Relaxed structures from a DFT study of Ge on Al's site next to a vacancy of N in AlN (P63mc)

They can include metastable forms and reference structures, such as a clean host or a free molecule. Learned potentials proposed many of the starting structures, and made any amorphous part.

A periodic cell (Al79GeN79, charge -3, net moment 1 μB), relaxed in HSE06:
159
Lattice="-12.4285 0 0 6.2142 -5.3817 9.9579 -1.5536 13.4542 0" pbc="T T T"
Al -12.416 1.763 0
Al -12.404 7.118 0.01
Al -4.615 9.901 0.004
Al -6.205 12.572 0.006
Al -1.47 9.778 0.075
Al -3.135 12.674 0.082
N -7.761 -0.897 1.904
N -4.674 -0.891 1.907
N -9.313 1.802 1.903
N -6.221 1.792 1.892
N -3.129 1.817 1.908
N -0.017 1.8 1.918
N -10.873 4.47 1.9
N -7.758 4.487 1.885
N -4.669 4.483 1.871
N -1.565 4.485 1.899
N 0.01 7.145 1.911
N -9.319 7.162 1.895
N -6.209 7.181 1.877
N -3.115 7.157 1.883
N -10.88 9.847 1.907
N -7.773 9.871 1.889
N -4.655 9.875 1.902
N -1.642 -0.854 1.991
N -1.562 9.764 1.985
Al -1.56 11.656 2.382
N -10.852 -0.882 2.506
Al -10.877 0.92 2.517
Al -7.781 0.888 2.486
Al -4.668 0.899 2.49
Al -1.568 0.92 2.524
Al -9.314 3.582 2.477
Al -6.214 3.581 2.47
Al -3.118 3.599 2.489
Al -0.007 3.586 2.488
Al -10.868 6.259 2.487
Al -7.76 6.278 2.466
Al -4.662 6.269 2.46
Al -1.557 6.277 2.488
Al -3.122 8.943 2.513
Al 0.012 8.946 2.522
Al -9.326 8.966 2.472
Al -6.215 8.982 2.46
Al -10.86 11.646 2.515
Al -7.777 11.665 2.488
Al -4.688 11.665 2.526
N -4.65 6.261 4.343
N -6.217 8.984 4.344
N -9.235 -1.851 4.441
N -6.204 -1.793 4.388
N -3.139 -1.799 4.414
N -0.087 -1.845 4.397
N -7.769 0.897 4.394
N -4.663 0.897 4.395
N -1.561 0.92 4.423
N 1.55 1.007 4.446
N -9.312 3.605 4.376
N -6.208 3.58 4.363
N -3.111 3.594 4.389
N -0.01 3.615 4.397
N -7.754 6.279 4.357
N -1.554 6.28 4.387
N 1.557 6.271 4.382
N -3.135 8.942 4.399
N -9.31 8.953 4.366
N 0.012 8.952 4.417
Al 1.543 -0.902 4.654
Al -6.188 7.191 4.92
Al -7.754 -0.905 4.998
Al -4.67 -0.901 4.997
Al -1.566 -0.906 4.971
Al -9.314 1.815 4.995
Al -6.218 1.794 4.98
Al -3.116 1.802 4.993
Al -0.007 1.822 5.003
Al -7.755 4.487 4.953
Al -4.668 4.486 4.975
Al -1.561 4.495 4.989
Al 1.562 4.485 4.982
Al -9.312 7.172 4.954
Al -3.116 7.165 4.983
Al 0.005 7.166 4.991
Al 1.574 9.845 5
Al -7.769 9.861 4.97
Al -4.67 9.86 4.986
Al -1.57 9.856 4.967
N 1.552 -0.891 6.794
N -7.754 4.475 6.829
N -9.32 7.181 6.831
N -6.147 7.212 6.76
N -6.224 -3.593 6.854
N -3.093 -3.583 6.862
N 0.002 -3.602 6.876
N 3.11 -3.603 6.89
N -7.753 -0.893 6.893
N -4.665 -0.904 6.894
N -1.565 -0.885 6.88
N -6.209 1.789 6.874
N -3.116 1.801 6.889
N -0.01 1.818 6.899
N 3.127 1.81 6.893
N -4.668 4.476 6.854
N -1.556 4.489 6.89
N 1.568 4.491 6.886
N -3.09 7.176 6.859
N 0.011 7.164 6.887
Al 0.018 -1.783 7.401
Al 3.084 -1.782 7.41
Al 1.558 0.88 7.408
Al -7.704 6.312 7.396
Al -6.215 -1.818 7.492
Al -3.104 -1.808 7.479
Al -7.759 0.896 7.474
Al -4.663 0.889 7.477
Al -1.556 0.901 7.465
Al -6.212 3.594 7.482
Al -3.122 3.602 7.489
Al 0.008 3.606 7.482
Al 3.137 3.608 7.479
Al -4.665 6.287 7.5
Al -1.559 6.288 7.487
Al 1.585 6.294 7.479
Al -6.209 8.96 7.502
Al -3.112 8.963 7.464
Al 0 8.967 7.467
Al 3.117 8.961 7.488
N -4.652 -4.273 9.304
N 0.005 -1.79 9.335
N 3.082 -1.76 9.339
N 1.552 0.906 9.336
N -4.473 6.179 9.301
N -1.546 -4.482 9.364
N 1.543 -4.471 9.372
N 4.592 -4.389 9.374
N -6.239 -1.777 9.385
N -3.072 -1.771 9.375
N -4.64 0.855 9.373
N -1.537 0.905 9.366
N 4.661 0.889 9.374
N -6.164 3.473 9.366
N -3.089 3.554 9.38
N 0.024 3.617 9.378
N 3.13 3.58 9.376
N -1.512 6.293 9.377
N 1.568 6.314 9.378
Ge -7.133 6.641 9.666
Al -3.12 -3.6 9.947
Al -0.014 -3.583 9.939
Al -1.536 -0.891 9.936
Al 1.541 -0.883 9.921
Al 4.645 -0.903 9.947
Al 0.013 1.814 9.93
Al 3.107 1.789 9.939
Al -1.56 4.501 9.946
Al 3.071 -3.535 9.953
Al -4.654 -0.939 9.95
Al -3.102 1.78 9.952
Al -4.676 4.506 9.951
Al -3.122 7.166 9.95

A periodic cell (Al79GeN79, charge -1, net moment 1 μB), relaxed in HSE06:
159
Lattice="-12.4285 0 0 6.2142 -5.3817 9.9579 -1.5536 13.4542 0" pbc="T T T"
Al -12.416 1.775 0.017
Al -9.333 1.776 0.016
Al -6.221 1.789 0.003
Al -3.098 1.789 0.004
Al -10.877 4.482 0.007
Al -1.548 4.48 0.001
Al -12.426 7.193 0.006
Al -9.329 7.186 0.004
Al -10.883 9.897 0.002
Al -7.772 9.875 0
Al -4.658 9.875 0
Al -1.545 9.897 0.004
Al -9.331 12.554 0.008
Al -6.214 12.555 0.006
Al -3.097 12.553 0.007
Ge -12.423 12.579 0.147
N -7.728 -0.905 1.9
N -4.659 -0.9 1.904
N -1.59 -0.906 1.9
N -9.356 1.761 1.907
N -6.223 1.789 1.904
N -3.095 1.789 1.906
N 0.039 1.753 1.909
N -10.878 4.491 1.905
N -7.781 4.478 1.899
N -4.656 4.485 1.893
N -1.539 4.48 1.902
N -9.335 7.2 1.901
N -6.216 7.173 1.895
N -3.095 7.194 1.896
N 0.003 7.211 1.906
N -7.768 9.868 1.899
N -4.662 9.866 1.899
N -1.534 9.947 1.908
N -10.897 9.955 1.906
Al -7.794 0.88 2.494
Al -4.66 0.896 2.487
Al -1.526 0.878 2.496
Al -9.341 3.556 2.486
Al -6.218 3.585 2.476
Al -3.098 3.584 2.482
Al 0.018 3.554 2.491
Al -10.882 6.287 2.488
Al -7.78 6.28 2.472
Al -4.652 6.283 2.472
Al -1.542 6.285 2.481
Al -9.345 9.011 2.483
Al -6.216 8.969 2.479
Al -3.086 9.004 2.481
Al 0 9.024 2.5
Al -7.761 11.661 2.496
Al -4.667 11.66 2.496
Al -10.868 0.663 2.564
Al -10.916 11.795 2.57
Al -1.516 11.784 2.572
N -6.206 -1.791 4.396
N -3.117 -1.791 4.396
N -7.767 0.895 4.404
N -4.66 0.898 4.393
N -1.555 0.894 4.406
N -9.321 3.588 4.387
N -6.213 3.585 4.375
N -3.104 3.587 4.383
N -0.004 3.588 4.394
N -7.772 6.277 4.37
N -4.656 6.276 4.369
N -1.549 6.279 4.381
N 1.549 6.276 4.386
N -9.325 8.968 4.379
N -6.215 8.974 4.376
N -3.106 8.966 4.378
N 0 8.975 4.402
N -9.273 -1.821 4.485
N -0.05 -1.822 4.487
N 1.553 0.934 4.483
Al 1.553 -0.902 4.928
Al -6.214 7.175 4.94
Al -7.751 -0.896 5.013
Al -4.661 -0.896 4.986
Al -1.571 -0.898 5.015
Al -9.319 1.799 5
Al -6.215 1.794 4.976
Al -3.106 1.794 4.979
Al -0.003 1.798 5
Al -7.768 4.48 4.957
Al -4.661 4.479 4.956
Al -1.552 4.486 4.973
Al 1.554 4.48 4.976
Al -9.325 7.177 4.959
Al -3.104 7.177 4.957
Al 0 7.178 4.977
Al -7.774 9.869 4.966
Al -4.655 9.869 4.966
Al -1.563 9.855 5.008
Al 1.561 9.856 5.008
N -6.213 7.174 6.825
N -6.221 -3.588 6.861
N -3.1 -3.588 6.86
N 0 -3.605 6.906
N 3.108 -3.605 6.906
N -7.752 -0.891 6.91
N -4.661 -0.898 6.889
N -1.569 -0.891 6.912
N 1.554 -0.902 6.881
N -6.21 1.797 6.882
N -3.111 1.799 6.885
N -0.012 1.801 6.905
N 3.121 1.802 6.905
N -7.763 4.479 6.852
N -4.662 4.478 6.85
N -1.557 4.487 6.877
N 1.556 4.484 6.88
N -9.325 7.178 6.853
N -3.102 7.179 6.851
N 0 7.171 6.878
Al -7.764 6.28 7.414
Al -4.662 6.28 7.411
Al -6.214 8.963 7.416
Al -6.209 -1.804 7.481
Al -3.113 -1.803 7.481
Al 0.003 -1.795 7.458
Al 3.105 -1.795 7.458
Al -7.76 0.902 7.483
Al -4.662 0.897 7.473
Al -1.561 0.902 7.484
Al 1.555 0.892 7.452
Al -6.213 3.594 7.46
Al -3.114 3.596 7.467
Al -0.002 3.593 7.473
Al 3.116 3.596 7.473
Al -1.559 6.282 7.464
Al 1.559 6.28 7.464
Al -3.113 8.963 7.472
Al 0 8.961 7.485
Al 3.113 8.962 7.473
N -4.661 -4.461 9.287
N -7.788 6.272 9.283
N -4.637 6.27 9.279
N -1.562 -4.489 9.369
N 1.554 -4.487 9.384
N 4.669 -4.49 9.371
N -6.21 -1.805 9.379
N -3.114 -1.804 9.379
N -0.002 -1.796 9.37
N 3.112 -1.797 9.37
N -4.664 0.899 9.375
N -1.562 0.901 9.384
N 1.557 0.901 9.367
N 4.669 0.901 9.383
N -6.214 3.602 9.365
N -3.116 3.598 9.372
N -0.001 3.595 9.373
N 3.116 3.601 9.377
N -1.555 6.282 9.363
N 1.555 6.282 9.363
Al 1.556 -0.899 9.947
Al -1.56 -0.904 9.956
Al 0.001 1.795 9.951
Al 3.111 1.802 9.953

A periodic cell (Al79GeN79, charge +2), relaxed in HSE06:
159
Lattice="-12.4285 0 0 6.2142 -5.3817 9.9579 -1.5536 13.4542 0" pbc="T T T"
Al -12.437 1.784 0.008
Al -9.311 1.809 0.008
Al -6.195 1.815 0.002
Al -3.105 1.794 0.002
Al -10.875 4.483 0.001
Al -4.657 4.492 0.012
Al -1.551 4.475 0.002
Al -12.437 7.15 0.001
Al -6.213 7.177 0.009
Al -3.11 7.173 0.01
Al -7.767 9.866 0.008
Al -4.661 9.866 0
Al -1.56 9.851 0.007
Al -6.192 12.562 0
Al -3.101 12.571 0.007
Al -10.897 9.719 0.06
Al -9.197 12.653 0.06
N -10.864 -0.902 1.881
N -7.774 -0.898 1.9
N -4.664 -0.899 1.895
N -1.545 -0.898 1.896
N -9.321 1.791 1.896
N -6.218 1.788 1.897
N -3.105 1.788 1.9
N 0.006 1.787 1.897
N -10.874 4.486 1.899
N -7.773 4.483 1.897
N -4.661 4.487 1.922
N -1.548 4.481 1.9
N -9.326 7.185 1.894
N -6.212 7.176 1.921
N -3.109 7.176 1.921
N 0.002 7.183 1.897
N -10.877 9.875 1.901
N -7.774 9.872 1.899
N -4.659 9.871 1.898
N -1.548 9.87 1.896
Al -10.874 0.914 2.498
Al -7.77 0.914 2.51
Al -4.659 0.898 2.492
Al -1.552 0.897 2.495
Al -9.325 3.592 2.492
Al -6.222 3.585 2.483
Al -3.099 3.581 2.483
Al 0.004 3.586 2.49
Al -10.876 6.277 2.49
Al -7.777 6.275 2.479
Al -4.66 6.279 2.505
Al -1.547 6.272 2.484
Al -9.309 8.964 2.505
Al -6.212 8.98 2.481
Al -3.109 8.977 2.484
Al -0.014 8.963 2.51
Al -10.864 11.656 2.518
Al -7.754 11.655 2.506
Al -4.659 11.664 2.489
Al -1.566 11.655 2.496
N -9.322 -1.793 4.394
N -6.218 -1.788 4.393
N -3.105 -1.787 4.387
N 0.009 -1.787 4.385
N -7.772 0.893 4.396
N -4.662 0.898 4.391
N -1.55 0.896 4.391
N 1.555 0.89 4.386
N -9.325 3.583 4.39
N -6.226 3.578 4.385
N -3.099 3.579 4.386
N 0.002 3.583 4.389
N -7.784 6.275 4.38
N -1.542 6.276 4.386
N 1.553 6.278 4.39
N -9.324 8.973 4.395
N -6.219 8.989 4.381
N -3.101 8.986 4.385
N 0.002 8.972 4.397
N -4.661 6.281 4.462
Al -4.662 4.437 4.931
Al -6.259 7.202 4.919
Al -3.066 7.202 4.932
Al -7.768 -0.895 4.995
Al -4.659 -0.893 4.981
Al -1.55 -0.893 4.981
Al 1.555 -0.893 4.996
Al -9.325 1.793 4.987
Al -6.217 1.784 4.981
Al -3.103 1.785 4.978
Al 0.002 1.792 4.982
Al -7.778 4.479 4.97
Al -1.546 4.479 4.973
Al 1.552 4.482 4.979
Al -9.332 7.175 4.978
Al 0.008 7.175 4.982
Al -7.773 9.877 4.983
Al -4.66 9.879 4.97
Al -1.546 9.879 4.983
Al 1.553 9.868 4.993
N -6.239 7.191 6.846
N -6.211 -3.588 6.884
N -3.108 -3.588 6.875
N 0.002 -3.583 6.882
N 3.108 -3.587 6.887
N -7.768 -0.9 6.889
N -4.661 -0.897 6.88
N -1.551 -0.897 6.882
N 1.556 -0.895 6.888
N -6.217 1.792 6.882
N -3.108 1.796 6.883
N 0.002 1.794 6.883
N 3.106 1.793 6.885
N -7.77 4.486 6.877
N -4.666 4.47 6.869
N -1.556 4.487 6.879
N 1.552 4.485 6.882
N -9.32 7.175 6.882
N -3.096 7.188 6.869
N -0.001 7.176 6.884
Al -4.671 6.285 7.033
Al -7.777 6.273 7.44
Al -6.213 8.981 7.442
Al -6.213 -1.792 7.471
Al -3.107 -1.787 7.463
Al 0.003 -1.786 7.474
Al 3.106 -1.793 7.48
Al -7.773 0.894 7.472
Al -4.661 0.895 7.465
Al -1.55 0.898 7.468
Al 1.553 0.899 7.478
Al -6.23 3.578 7.453
Al -3.099 3.584 7.454
Al 0.002 3.585 7.468
Al 3.101 3.584 7.466
Al -1.546 6.273 7.455
Al 1.554 6.276 7.464
Al -3.106 8.989 7.454
Al 0.002 8.972 7.469
Al 3.106 8.971 7.468
N -4.641 -4.532 9.365
N -1.555 -4.476 9.358
N 1.552 -4.487 9.37
N 4.666 -4.488 9.368
N -6.205 -1.81 9.371
N -3.11 -1.799 9.365
N 0.001 -1.786 9.375
N 3.105 -1.795 9.38
N -4.662 0.899 9.368
N -1.554 0.904 9.373
N 1.552 0.902 9.381
N 4.656 0.893 9.375
N -6.222 3.587 9.359
N -3.122 3.613 9.362
N -0.008 3.593 9.374
N 3.111 3.592 9.372
N -7.719 6.286 9.365
N -1.574 6.281 9.362
N 1.57 6.278 9.367
Ge -6.081 7.1 9.928
Al -1.556 -0.894 9.956
Al -3.106 1.781 9.956

A periodic cell (Al79GeN79, charge +1, net moment 1 μB), relaxed in HSE06:
159
Lattice="-12.4285 0 0 6.2142 -5.3817 9.9579 -1.5536 13.4542 0" pbc="T T T"
Al -12.462 1.813 0.013
Al -9.322 1.794 0.006
Al -3.117 1.803 0.001
Al -10.877 4.484 -0.001
Al -7.767 4.476 0
Al -4.664 4.482 0.001
Al -9.308 7.151 0.001
Al -6.208 7.17 0.001
Al -3.104 7.178 0
Al -4.652 9.867 0
Al -1.546 9.867 0.005
Ge -12.367 12.534 0.005
Al -6.194 12.561 0.001
Al -3.125 12.579 0.013
N -10.91 -0.875 1.937
N -7.79 -0.911 1.864
N -4.667 -0.897 1.898
N -1.565 -0.891 1.905
N -9.331 1.791 1.898
N -6.225 1.784 1.893
N -3.113 1.795 1.9
N -0.012 1.803 1.905
N -10.876 4.487 1.899
N -7.77 4.483 1.901
N -4.664 4.482 1.904
N -1.554 4.492 1.898
N -9.318 7.178 1.9
N -6.211 7.174 1.904
N -3.105 7.179 1.903
N 0.007 7.189 1.892
N -10.87 9.892 1.863
N -7.763 9.865 1.895
N -4.659 9.869 1.902
N -1.552 9.877 1.898
Al -10.891 0.93 2.512
Al -7.778 0.894 2.482
Al -4.666 0.898 2.489
Al -1.563 0.903 2.498
Al -9.323 3.591 2.49
Al -6.219 3.582 2.484
Al -3.106 3.59 2.485
Al -0.003 3.599 2.492
Al -10.872 6.281 2.487
Al -7.764 6.278 2.49
Al -4.658 6.277 2.487
Al -1.547 6.285 2.483
Al -9.315 8.972 2.481
Al -6.21 8.967 2.489
Al -3.107 8.972 2.487
Al 0.002 8.979 2.48
Al -10.882 11.665 2.5
Al -7.771 11.655 2.482
Al -4.67 11.661 2.494
Al -1.588 11.659 2.511
N -9.328 -1.79 4.385
N -6.222 -1.792 4.38
N -3.111 -1.793 4.392
N -0.005 -1.793 4.399
N -7.772 0.891 4.381
N -4.663 0.897 4.388
N -1.554 0.897 4.394
N 1.551 0.902 4.399
N -9.32 3.587 4.389
N -6.216 3.583 4.387
N -3.101 3.586 4.386
N 0.003 3.589 4.39
N -7.762 6.281 4.396
N -4.654 6.276 4.4
N -1.544 6.282 4.384
N 1.559 6.28 4.386
N -9.326 8.975 4.38
N -6.214 8.968 4.396
N -3.105 8.974 4.389
N 0.005 8.977 4.379
Al -7.771 -0.896 4.982
Al -4.666 -0.896 4.976
Al -1.56 -0.895 4.986
Al 1.548 -0.893 4.987
Al -9.32 1.795 4.982
Al -6.217 1.789 4.974
Al -3.108 1.791 4.977
Al -0.004 1.798 4.986
Al -7.768 4.483 4.974
Al -4.657 4.471 4.955
Al -1.548 4.485 4.973
Al 1.556 4.486 4.978
Al -9.32 7.18 4.972
Al -6.209 7.174 4.973
Al -3.093 7.179 4.956
Al 0.009 7.18 4.971
Al -7.771 9.869 4.972
Al -4.66 9.869 4.976
Al -1.55 9.867 4.98
Al 1.553 9.87 4.981
N -6.213 -3.591 6.876
N -3.108 -3.591 6.88
N 0.001 -3.592 6.88
N 3.108 -3.585 6.878
N -7.769 -0.897 6.88
N -4.663 -0.9 6.877
N -1.554 -0.902 6.883
N 1.553 -0.898 6.883
N -6.213 1.793 6.877
N -3.103 1.786 6.876
N 0.002 1.792 6.883
N 3.111 1.794 6.881
N -7.762 4.488 6.88
N -4.651 4.465 6.871
N -1.544 4.482 6.874
N 1.561 4.486 6.879
N -9.31 7.18 6.876
N -6.185 7.162 6.906
N -3.086 7.177 6.873
N 0.011 7.178 6.872
Al -4.615 6.251 7.374
Al -6.216 -1.793 7.467
Al -3.109 -1.793 7.466
Al 0 -1.796 7.469
Al 3.106 -1.792 7.472
Al -7.766 0.898 7.468
Al -4.658 0.894 7.464
Al -1.549 0.892 7.469
Al 1.556 0.897 7.471
Al -6.214 3.584 7.454
Al -3.085 3.574 7.46
Al 0.01 3.585 7.467
Al 3.11 3.587 7.466
Al -7.766 6.278 7.454
Al -1.53 6.27 7.459
Al 1.562 6.28 7.463
Al -6.215 8.974 7.454
Al -3.106 8.972 7.456
Al 0.003 8.969 7.466
Al 3.105 8.973 7.467
N -4.69 -4.471 9.373
N -1.578 -4.523 9.359
N 1.55 -4.487 9.366
N 4.651 -4.477 9.369
N -6.218 -1.789 9.367
N -3.111 -1.804 9.368
N -0.004 -1.809 9.37
N 3.107 -1.788 9.371
N -4.656 0.897 9.366
N -1.543 0.884 9.37
N 1.56 0.895 9.372
N 4.67 0.911 9.369
N -6.187 3.625 9.357
N -3.072 3.556 9.359
N 0.016 3.582 9.368
N 3.122 3.596 9.369
N -7.776 6.3 9.374
N -1.516 6.267 9.358
N 1.566 6.28 9.366
Al -4.602 4.455 9.932
Al -3.062 7.142 9.934
Al -0.005 -3.601 9.954
Al 4.659 -0.886 9.957
Al -6.202 1.802 9.952
Al -1.532 4.473 9.954

A periodic cell (Al79GeN79, charge +1, net moment 1 μB), relaxed in HSE06:
159
Lattice="-12.4285 0 0 6.2142 -5.3817 9.9579 -1.5536 13.4542 0" pbc="T T T"
Al -6.213 1.794 0
Al -3.106 1.794 0.001
Al -10.875 4.485 0.002
Al -7.769 4.483 0
Al -4.659 4.485 0.002
Al -1.551 4.483 0.001
Al -12.426 7.176 0
Al -9.324 7.178 -0.001
Al -6.214 7.177 0.002
Al -3.104 7.177 0
Al -4.659 9.868 0
Ge -12.424 12.554 0.065
N -7.801 -0.897 1.896
N -4.66 -0.896 1.899
N -1.519 -0.897 1.897
N -9.341 1.762 1.899
N -6.221 1.787 1.901
N -3.098 1.787 1.902
N 0.02 1.763 1.899
N -10.875 4.48 1.902
N -7.774 4.476 1.9
N -4.658 4.483 1.902
N -1.546 4.477 1.901
N -9.329 7.184 1.899
N -6.215 7.177 1.903
N -3.098 7.183 1.9
N 0.002 7.186 1.901
N -10.892 9.9 1.895
N -7.773 9.873 1.899
N -4.655 9.872 1.9
N -1.534 9.9 1.897
Al -7.77 0.897 2.5
Al -4.66 0.899 2.491
Al -1.551 0.896 2.501
Al -9.326 3.584 2.491
Al -6.214 3.587 2.486
Al -3.104 3.586 2.489
Al 0.004 3.584 2.493
Al -10.877 6.278 2.49
Al -7.772 6.278 2.482
Al -4.656 6.28 2.483
Al -1.548 6.277 2.487
Al -9.323 8.976 2.486
Al -6.214 8.974 2.483
Al -3.103 8.975 2.487
Al 0.001 8.973 2.499
Al -7.769 11.662 2.489
Al -4.659 11.661 2.49
Al -10.875 0.919 2.563
Al -10.855 11.651 2.555
Al -1.574 11.651 2.56
N -9.311 -1.798 4.427
N -6.217 -1.787 4.385
N -3.104 -1.787 4.386
N -0.011 -1.799 4.43
N -7.77 0.896 4.396
N -4.66 0.898 4.39
N -1.55 0.896 4.397
N 1.554 0.911 4.433
N -9.323 3.583 4.388
N -6.214 3.586 4.385
N -3.104 3.586 4.388
N 0 3.583 4.391
N -7.772 6.278 4.382
N -4.656 6.279 4.383
N -1.55 6.278 4.386
N 1.552 6.276 4.388
N -9.327 8.974 4.383
N -6.214 8.978 4.383
N -3.101 8.974 4.383
N 0.001 8.972 4.395
Al -6.214 7.177 4.948
Al -7.756 -0.89 5.002
Al -4.66 -0.894 4.979
Al -1.566 -0.89 5.005
Al 1.553 -0.896 4.989
Al -9.31 1.802 5.005
Al -6.211 1.795 4.98
Al -3.109 1.796 4.982
Al -0.011 1.803 5.006
Al -7.767 4.482 4.967
Al -4.659 4.481 4.966
Al -1.553 4.485 4.978
Al 1.554 4.483 4.98
Al -9.325 7.176 4.967
Al -3.102 7.176 4.966
Al 0.001 7.172 4.98
Al -7.771 9.871 4.969
Al -4.656 9.871 4.969
Al -1.553 9.854 5.002
Al 1.554 9.854 5
N -6.213 7.176 6.846
N -6.217 -3.587 6.87
N -3.103 -3.586 6.87
N 0.002 -3.59 6.893
N 3.107 -3.59 6.891
N -7.764 -0.896 6.893
N -4.66 -0.899 6.88
N -1.556 -0.895 6.896
N 1.555 -0.896 6.887
N -6.213 1.792 6.88
N -3.107 1.794 6.883
N -0.003 1.796 6.897
N 3.112 1.796 6.896
N -7.766 4.482 6.869
N -4.66 4.481 6.868
N -1.552 4.485 6.88
N 1.555 4.484 6.882
N -9.322 7.179 6.869
N -3.103 7.179 6.868
N 0.001 7.175 6.882
Al -7.763 6.281 7.414
Al -4.662 6.28 7.41
Al -6.213 8.966 7.415
Al -6.211 -1.796 7.471
Al -3.11 -1.796 7.471
Al 0.001 -1.793 7.476
Al 3.107 -1.793 7.476
Al -7.763 0.898 7.479
Al -4.66 0.896 7.469
Al -1.557 0.9 7.481
Al 1.554 0.898 7.477
Al -6.213 3.587 7.458
Al -3.107 3.589 7.463
Al 0 3.592 7.475
Al 3.109 3.592 7.47
Al -1.553 6.279 7.463
Al 1.556 6.279 7.464
Al -3.107 8.969 7.465
Al 0.001 8.966 7.477
Al 3.109 8.969 7.465
N -4.66 -4.492 9.326
N -7.762 6.283 9.324
N -4.661 6.281 9.319
N -1.557 -4.486 9.368
N 1.555 -4.486 9.375
N 4.666 -4.487 9.368
N -6.209 -1.803 9.373
N -3.112 -1.803 9.374
N 0 -1.794 9.375
N 3.109 -1.795 9.374
N -4.661 0.896 9.37
N -1.557 0.898 9.379
N 1.556 0.9 9.376
N 4.665 0.897 9.377
N -6.213 3.592 9.364
N -3.112 3.595 9.369
N 0.001 3.593 9.375
N 3.114 3.597 9.374
N -1.559 6.282 9.369
N 1.561 6.282 9.37
Al -4.664 4.48 9.947
Al -3.103 7.182 9.949
Al -6.22 -3.59 9.953
Al -3.101 -3.59 9.953
Al -1.554 4.486 9.956
Al 4.668 4.481 9.95
Al 0.001 7.176 9.955
Al 3.105 7.182 9.95

A periodic cell (Al79GeN79), relaxed in HSE06:
159
Lattice="-12.4285 0 0 6.2142 -5.3817 9.9579 -1.5536 13.4542 0" pbc="T T T"
Al -12.474 1.827 0.02
Al -9.338 1.776 0.007
Al -3.125 1.805 0.001
Al -10.881 4.483 0
Al -7.768 4.465 0.001
Al -9.301 7.142 0.005
Al -4.645 9.872 0.002
Al -1.529 9.888 0.006
Al -6.196 12.559 0.004
Al -3.127 12.582 0.02
Ge -12.353 12.552 0.07
N -7.807 -0.923 1.845
N -10.868 9.908 1.839
N -4.675 -0.896 1.903
N -1.585 -0.887 1.916
N -9.343 1.791 1.905
N -6.236 1.778 1.889
N -3.122 1.798 1.9
N -0.029 1.819 1.916
N -10.879 4.49 1.901
N -7.772 4.482 1.902
N -4.669 4.48 1.897
N -1.559 4.5 1.895
N -9.315 7.174 1.905
N -6.21 7.172 1.899
N -3.105 7.181 1.897
N 0.011 7.196 1.888
N -7.759 9.86 1.892
N -4.662 9.868 1.905
N -1.554 9.885 1.903
N -10.963 -0.845 2.033
Al -10.911 0.946 2.538
Al -7.79 0.876 2.465
Al -4.675 0.896 2.486
Al -1.571 0.906 2.504
Al -9.325 3.59 2.49
Al -6.223 3.576 2.479
Al -3.108 3.593 2.481
Al -0.01 3.608 2.496
Al -10.87 6.286 2.486
Al -7.759 6.279 2.497
Al -4.658 6.276 2.483
Al -1.545 6.294 2.477
Al -9.324 8.981 2.464
Al -6.212 8.962 2.494
Al -3.106 8.974 2.486
Al 0.012 8.995 2.462
Al -10.909 11.678 2.488
Al -7.789 11.655 2.466
Al -4.683 11.66 2.498
Al -1.61 11.666 2.535
N -9.334 -1.789 4.387
N -6.228 -1.795 4.374
N -3.12 -1.797 4.397
N -0.025 -1.8 4.423
N -7.776 0.888 4.374
N -4.667 0.895 4.386
N -1.557 0.896 4.4
N 1.546 0.919 4.425
N -9.317 3.591 4.391
N -6.218 3.58 4.379
N -3.096 3.584 4.378
N 0.004 3.595 4.394
N -7.75 6.284 4.403
N -4.649 6.271 4.385
N -1.539 6.282 4.375
N 1.564 6.282 4.386
N -9.328 8.975 4.372
N -6.214 8.956 4.402
N -3.108 8.97 4.386
N 0.006 8.979 4.371
Al -7.777 -0.9 4.977
Al -4.674 -0.9 4.975
Al -1.571 -0.897 4.996
Al 1.538 -0.891 4.977
Al -9.318 1.799 4.986
Al -6.221 1.788 4.97
Al -3.111 1.792 4.977
Al -0.011 1.804 4.996
Al -7.762 4.487 4.979
Al -4.654 4.47 4.953
Al -1.549 4.49 4.973
Al 1.559 4.489 4.981
Al -9.311 7.182 4.974
Al -6.187 7.162 5.008
Al -3.094 7.173 4.958
Al 0.012 7.183 4.967
Al -7.771 9.864 4.97
Al -4.663 9.862 4.982
Al -1.554 9.859 4.983
Al 1.553 9.871 4.976
N -4.639 4.439 6.842
N -6.211 -3.597 6.873
N -3.11 -3.597 6.883
N 0.001 -3.6 6.883
N 3.109 -3.587 6.877
N -7.77 -0.897 6.878
N -4.666 -0.904 6.877
N -1.56 -0.906 6.891
N 1.549 -0.899 6.881
N -6.213 1.79 6.874
N -3.1 1.777 6.872
N 0 1.792 6.891
N 3.115 1.797 6.885
N -7.756 4.491 6.882
N -1.538 4.479 6.871
N 1.567 4.487 6.881
N -6.144 7.14 6.942
N -9.297 7.18 6.878
N -3.065 7.174 6.85
N 0.023 7.176 6.867
Al -6.218 -1.798 7.467
Al -3.114 -1.802 7.473
Al -0.003 -1.804 7.467
Al 3.103 -1.792 7.467
Al -7.763 0.899 7.469
Al -4.657 0.892 7.463
Al -1.55 0.887 7.475
Al 1.557 0.896 7.467
Al -6.201 3.588 7.451
Al -3.08 3.566 7.464
Al 0.015 3.587 7.47
Al 3.12 3.593 7.472
Al -4.547 6.203 7.492
Al -7.744 6.283 7.481
Al -1.523 6.27 7.465
Al 1.573 6.282 7.468
Al -6.213 8.96 7.479
Al -3.11 8.954 7.456
Al 0.004 8.964 7.467
Al 3.108 8.972 7.472
N -1.596 -4.554 9.355
N 1.548 -4.487 9.366
N 4.64 -4.47 9.374
N -4.724 -4.43 9.384
N -6.229 -1.776 9.367
N -3.113 -1.809 9.374
N -0.009 -1.824 9.37
N 3.105 -1.784 9.368
N -4.654 0.894 9.365
N -1.536 0.869 9.373
N 1.564 0.891 9.369
N 4.677 0.924 9.368
N -3.042 3.518 9.358
N -6.166 3.648 9.351
N 0.03 3.577 9.368
N 3.131 3.601 9.373
N -7.799 6.312 9.39
N -1.484 6.263 9.359
N 1.568 6.283 9.369
Al -0.026 -3.629 9.946
Al -6.188 1.827 9.946
Al -4.546 4.542 9.863
Al -1.525 4.47 9.945
Al -3.133 7.049 9.873
Al 1.544 -0.905 9.954
Al 4.656 -0.874 9.954
Al 0.009 1.786 9.956
Al 3.114 1.803 9.954
